Calculated properties

| crystal | space group | functional | direct-transition absorption onset at α = 1 × 10⁴ cm⁻¹ [eV] | calculated absorption edge offset above E_g [eV] | direct-transition absorption onset at α = 10 × 10⁴ cm⁻¹ [eV] | coefficient of direct absorption for 589 nm light [per μm] | theoretical maximum power conversion efficiency of a 0.5 μm thick solar cell from direct absorption [%] |
|---|---|---|---|---|---|---|---|
| C2H18CdN2O12S2 | P-1 | r2SCAN+rVV10 shifted to the HSE06 gap | 7.33 | 0.62 | 8.57 | 0.00 | 0.0 |
| NaLi2BeF6 | C2/c | r2SCAN shifted to the HSE06 gap | 4.02 | 0.02 | 4.05 | 0.00 | 0.0 |
| Na2MgSn2S6 | C2/m | r2SCAN shifted to the HSE06 gap | 3.10 | 0.52 | 3.53 | 0.00 | 3.5 |
| AmVO4 | Fddd | r2SCAN shifted to the HSE06 gap | 3.11 | 0.02 | 4.51 | 0.00 | 2.3 |
| C18H22I2N2O7 | C2 | r2SCAN+rVV10 shifted to the HSE06 gap | 4.75 | 0.08 | 4.76 | 0.00 | 0.0 |
| C12H12Cl6Cu2Zr | P21/m | r2SCAN+rVV10 shifted to the HSE06 gap | 3.19 | 0.09 | 3.25 | 0.00 | 2.9 |
| CuTi3Sn2(PO4)6 | P1 | r2SCAN+U shifted to the HSE06 gap | 3.64 | 0.01 | 5.21 | 0.00 | 0.3 |
| SrGa2O4 | P21/c | r2SCAN shifted to the HSE06 gap | 4.97 | 0.03 | 5.53 | 0.00 | 0.0 |
| Rb5ICl4 | C2/m | r2SCAN+rVV10 shifted to the HSE06 gap | 5.45 | 0.42 | 6.42 | 0.00 | 0.0 |
| Sr2FeO3F | P4/nmm | r2SCAN+U shifted to the HSE06 gap | 3.97 | 0.13 | 4.12 | 0.00 | 0.0 |
| MgTeO4 | Pbcn | r2SCAN shifted to the HSE06 gap | 4.20 | 0.31 | 4.96 | 0.00 | 0.0 |
| C15H18BrNO4S | P21 | r2SCAN+rVV10 shifted to the HSE06 gap | 4.93 | 0.15 | 5.30 | 0.00 | 0.0 |